{"compound": "amorphous In45Sn35Zn20 oxide", "method": "r2SCAN with HSE06's shift", "remark": "a learned potential made the glass", "index of refraction at 633 nm": 2.106}
{"compound": "amorphous 53.3HfO2-18.3Nb2O5-28.4ZrO2 (mol%)", "method": "r2SCAN+rVV10", "remark": "a learned potential made the glass", "density ρ [g cm⁻³]": 6.990, "Young's modulus [GPa]": 135, "mean coordination of the cations": 6.36, "mean bond length [angstrom]": 2.081, "per-atom formation energy [eV per atom]": -3.42}
{"compound": "a-Ge5Se89S6", "method": "r2SCAN with HSE06's shift", "remark": "a learned potential made the glass", "index of refraction at 1550 nm": 2.591}
{"compound": "amorphous 75HfO2-15Ta2O5-10Nb2O5 (mol%)", "method": "r2SCAN with HSE06's shift", "remark": "a learned potential made the glass", "calculated Tauc gap [eV]": 4.48, "index of refraction at 633 nm": 2.121}
{"compound": "amorphous 78.8SiO2-13.9P2O5-7.3Al2O3 (mol%)", "method": "r2SCAN+rVV10", "remark": "a learned potential made the glass", "density ρ [g cm⁻³]": 2.340, "Young's modulus [GPa]": 63.2, "mean coordination of the cations": 4.04, "mean bond length [angstrom]": 1.616, "per-atom formation energy [eV per atom]": -2.82}
{"compound": "a-Si0.57Al0.26Zr0.11B0.06O0.826N0.676", "method": "r2SCAN+rVV10", "remark": "a learned potential made the glass", "density ρ [g cm⁻³]": 3.138, "Young's modulus [GPa]": 153, "mean coordination of the cations": 4.20, "mean bond length [angstrom]": 1.783, "per-atom formation energy [eV per atom]": -2.14}
{"compound": "a-Ge32Se28Te21S19", "method": "r²SCAN", "remark": "a learned potential made the glass", "low-frequency dielectric constant": 11.1}
{"compound": "amorphous 41HfO2-35ZrO2-24TiO2 (mol%)", "method": "r2SCAN with HSE06's shift", "remark": "a learned potential made the glass", "calculated Tauc gap [eV]": 4.38, "index of refraction at 633 nm": 2.203}
{"compound": "amorphous As42Ge18Te40", "method": "r2SCAN with HSE06's shift", "remark": "a learned potential made the glass; this method failed a lab check: Tauc gap, between like materials", "calculated Tauc gap [eV]": 0.700}
{"compound": "a-As51Se49", "method": "a learned potential", "atomic density (N) [atoms/nm³]": 33.57, "average coordination number": 2.518}
{"compound": "amorphous 59La2O3-41Nb2O5 (mol%)", "method": "r2SCAN with HSE06's shift", "remark": "a learned potential made the glass", "calculated Tauc gap [eV]": 4.72, "index of refraction at 633 nm": 2.080}
{"compound": "a-Si34Ge26Se40", "method": "r²SCAN", "remark": "a learned potential made the glass", "low-frequency dielectric constant": 13.0}
{"compound": "amorphous 43.5Nb2O5-47.3HfO2-9.2Ta2O5 (mol%)", "method": "r2SCAN with HSE06's shift", "remark": "a learned potential made the glass", "calculated Tauc gap [eV]": 4.38, "index of refraction at 633 nm": 2.064}
{"compound": "amorphous Ti62Ge27Zr11 oxide", "method": "r2SCAN+rVV10", "remark": "a learned potential made the glass", "density ρ [g cm⁻³]": 4.265, "Young's modulus [GPa]": 118, "mean coordination of the cations": 5.46, "mean bond length [angstrom]": 1.936, "per-atom formation energy [eV per atom]": -2.91}
{"compound": "amorphous 38.5Al2O3-46.2SiO2-15.4La2O3 (mol%)", "method": "HSE06", "remark": "a learned potential made the glass", "calculated bandgap with tail states [eV]": 5.53}
{"compound": "a-Sb40Se32S28", "method": "r²SCAN", "remark": "a learned potential made the glass", "low-frequency dielectric constant": 25.8}
{"compound": "amorphous Ge11Se89", "method": "r2SCAN with HSE06's shift", "remark": "a learned potential made the glass", "index of refraction at 1550 nm": 2.549}
{"compound": "amorphous 33.6In2O3-50.7SnO2-15.7Ga2O3 (mol%)", "method": "r²SCAN", "remark": "a learned potential made the glass", "low-frequency dielectric constant": 14.9}
{"compound": "a-Si62B30C8 (ρ = 2.505 g/cm³)", "method": "r2SCAN+rVV10", "remark": "a learned potential made the glass", "Young's modulus [GPa]": 158, "mean bond length [angstrom]": 2.104, "per-atom formation energy [eV per atom]": 0.343, "p [GPa]": -0.98}
{"compound": "amorphous 66.7Ta2O5-21.7TiO2-11.7SiO2 (mol%)", "method": "r2SCAN with HSE06's shift", "remark": "a learned potential made the glass", "calculated Tauc gap [eV]": 4.55, "index of refraction at 633 nm": 2.072}
{"compound": "amorphous 86.4HfO2-10.8Y2O3-2.8La2O3 (mol%)", "method": "r2SCAN with HSE06's shift", "remark": "a learned potential made the glass", "calculated Tauc gap [eV]": 5.58, "index of refraction at 633 nm": 2.066}
{"compound": "amorphous 71SnO2-18.7In2O3-10.3Al2O3 (mol%)", "method": "r2SCAN+rVV10", "remark": "a learned potential made the glass", "density ρ [g cm⁻³]": 6.190, "Young's modulus [GPa]": 118, "mean coordination of the cations": 5.66, "mean bond length [angstrom]": 2.060, "per-atom formation energy [eV per atom]": -1.96}
{"compound": "amorphous 44.7SnO2-17.6In2O3-29.4ZrO2-8.2WO3 (mol%)", "method": "r2SCAN with HSE06's shift", "remark": "a learned potential made the glass", "calculated Tauc gap [eV]": 3.56, "index of refraction at 633 nm": 2.099}
{"compound": "a-Hf0.85La0.15O1.424N0.334", "method": "r2SCAN with HSE06's shift", "remark": "a learned potential made the glass", "calculated Tauc gap [eV]": 4.04, "index of refraction at 633 nm": 2.209}